tetragonal Rh₂ZnIn₂ in No. 127, neutral indium vacancy, 30-atom cell, from the pure elements; r²SCAN (remark: doubtful); ΔEf: 1.9 eV
rhombohedral Ru in No. 166, (0001) face, 4.3 Å film; PBEsol+DMFT; largest lasting magnetic moment of any d shell in the paramagnetic regime: 0.180 Bohr magnetons; largest equal-time local magnetic moment of any d shell: 1.632 Bohr magnetons; quasiparticle mass enhancement 1/Z: 1.260
PdAg4Sn in C2/m; SevenNet-0 (machine-learned potential); mean atomic volume: 18 Å^3/atom
orthorhombic AuHS in No. 39, neutral antisite sulfur on the gold sublattice, 48-atom cell; LDA (remark: doubtful); M_tot per cell: 0.033 Bohr magnetons; maximum local spin moment: 0.008 Bohr magnetons
Co₅NiGa₆, (010)-oriented slab, about 12 Å thick ({110} on the underlying cubic axes); GGA-PBEsol; lattice parameter along the a axis: 4.016 Å; b lattice parameter: 5.727 Å; average distance from each atom to its closest neighbor: 2.424 Å; vertical distance between the top and bottom atoms: 10.46 Å
tetragonal Ga₂Se₂Te in No. 109; GGA-PBEsol; bulk modulus B: 23 GPa
tetragonal Ti₄MoC₄ in No. 87, (100) face, 10.1 Å film; r²SCAN+SOC; electronic density of states near the Fermi level (within about 0.2 eV): 0.438 states/eV per atom
tetragonal HfCo₂B₂ in No. 139; GAM; electronic density of states near the Fermi level (within about 0.4 eV): 0.491 states/eV per atom
MnV4PtC2 in Immm; r²SCAN; electronic density of states near the Fermi level (within about 0.4 eV): 0.528 states/eV per atom; Hill shear modulus: 136.6 GPa; E_Hill: 351.9 GPa; Poisson's ratio (Voigt–Reuss–Hill average): 0.289; longitudinal sound speed in the polycrystalline material: 7.156 km s⁻¹; isotropic aggregate VS: 3.901 km s⁻¹
orthorhombic BaSr₃Pd in No. 36; PET-MAD-S 1.6 (machine-learned potential) (remark: without LO-TO splitting); maximum zone-center phonon frequency (no LO-TO splitting): 131 cm^-1
rhombohedral Li₂TiTeO₆ in No. 146; MACE-MPA-0 (machine-learned potential); mean atomic volume: 11 Å^3/atom
tetragonal LaAg₂Sn₂ in No. 139, neutral antisite tin on the silver sublattice, 25-atom cell; HISS; electronic density of states near the Fermi level (within about 0.4 eV): 0.277 states/eV per atom